Computed values

With r²SCAN, we obtain for interphase-boundary diffusion of Ga along coincidence-matched Rh(111)/Al-terminated α-Al2O3(0001) (near-coincidence 3:1 cell, rotated through 30°, Al2O3 layer under -2.2% and -2.2% in-plane strain) (remark: this method missed its lab check; an idealized interface; the cell's two interfaces act on each other across the thin layer) an Em of the Ga–vacancy complex on Rh sites, ∥ [-101] of 1.52 eV and an Em of the Ga–vacancy complex on Rh sites, ∥ [1-21] of 1.52 eV.